the gas-phase reaction IrCl(cod) + NH3 → Ir(NH2)(cod) + HCl, cod: 1,5-cyclooctadiene | ωB97M(2)//PBE0-D3(BJ) (remark: not checked against measurements; a species has a lower, rearranged form) | reaction enthalpy at 298 K 112.3 kJ mol⁻¹